Calculated properties

Within PBEsol, rhombohedral Cd4SnS3Te2 (space group R3m, #160) is found to have a density of states N(E) averaged over approximately EF ± 0.2 eV of 0.181 states/eV per atom, a VRH shear modulus G of 25.60 GPa, a Young's modulus (Voigt–Reuss–Hill average) of 68.11 GPa, an elastic constant C11 of 99.15 GPa, an elastic constant C12 of 51.43 GPa and an elastic constant C13 of 51.18 GPa.
Within LDA, the (10-11) surface of YMn6Ge6 (space group P6/mmm) (11.6 Å film) is found to have a density of states N(E) averaged over approximately EF ± 0.2 eV of 0.693 states/eV per atom, a spin polarization near the Fermi level of -11.85 % and a largest local spin magnetic moment μ_spin of 3.796 μ_B.
Within r2SCAN+SOC, a (101)-oriented surface of MoSi2-type Ti2Pd (5.9 Å thick layer) is found to have a density of states N(E) averaged over approximately EF ± 0.2 eV of 1.204 states/eV per atom.
Within LDA, a (11-20)-oriented film of BaAuGa2 (thickness ≈ 9 Å, indices referred to the ordered cell) is found to have a density of states N(E) averaged over approximately EF ± 0.2 eV of 0.502 states/eV per atom.
Within HSE12s, a (010)-oriented surface of orthorhombic Hf2CrN3 (space group Immm, #71) (8.9 Å thick layer) is found to have a density of states N(E) averaged over approximately EF ± 0.2 eV of 0.145 states/eV per atom, a spin polarization near the Fermi level of 11.90 % and a largest local spin magnetic moment μ_spin of 3.358 μ_B.
Within HSE06, the (101) surface of BaCa (space group P4/nmm) (8.3 Å film) is found to have a density of states N(E) averaged over approximately EF ± 0.2 eV of 1.134 states/eV per atom.
Within r2SCAN+SOC, a (10-11)-oriented surface of rhombohedral Sr4S3 (space group R-3m, #166) (3.6 Å thick layer) is found to have a density of states N(E) averaged over approximately EF ± 0.2 eV of 0.395 states/eV per atom.
The (10-11) surface of Nb6Ru7 (space group R-3m) (13.1 Å film) was studied in LDA, where its density of states N(E) averaged over approximately EF ± 0.2 eV equals 1.020 states/eV per atom.
Within vdW-DF-cx, a (101)-oriented surface of tetragonal Y4ScS4 (space group I4/m, #87) (9.1 Å thick layer) is found to have a density of states N(E) averaged over approximately EF ± 0.2 eV of 0.717 states/eV per atom.
Within HSE06, a (10-10)-oriented surface of trigonal Ag5Cu4 (space group P31m, #157) (12.4 Å thick layer) is found to have a density of states N(E) averaged over approximately EF ± 0.2 eV of 0.235 states/eV per atom.
A (110)-oriented surface of tetragonal Sr3MgIn2 (space group P4/mmm, #123) (11.5 Å thick layer) was studied in r²SCAN (remark: doubtful), where its density of states N(E) averaged over approximately EF ± 0.2 eV equals 0.734 states/eV per atom.
A (100)-oriented film of HfZrCoAs (approximately 10 Å thick, indexed in the ordered unit cell, with Sb on the outermost As sites) was studied in r²SCAN, where its density of states N(E) averaged over approximately EF ± 0.2 eV equals 0.714 states/eV per atom.
Within HSE06, rhombohedral Mg4Rh2PtAu (space group R-3m, #166) is found to have a density of states N(E) averaged over approximately EF ± 0.2 eV of 0.120 states/eV per atom.
A (10-10)-oriented surface of hexagonal Y2Ni3Cu (space group P63/mmc, #194) (8.8 Å thick layer) was studied in HSE06, where its density of states N(E) averaged over approximately EF ± 0.2 eV equals 0.506 states/eV per atom.
A (101)-oriented film of Hf3Ru2Pd (t_film ≈ 12 Å, surface ∥ parent {310}_cubic, outermost Ru → Co) was studied in HSE12s, where its density of states N(E) averaged over approximately EF ± 0.2 eV equals 0.525 states/eV per atom, its spin polarization near the Fermi level equals 13.89 % and its largest local spin magnetic moment μ_spin equals 1.724 μ_B.
Within HSE06, the (100) surface of MnCo (space group Pmma) (9.7 Å film) is found to have a density of states N(E) averaged over approximately EF ± 0.2 eV of 0.690 states/eV per atom.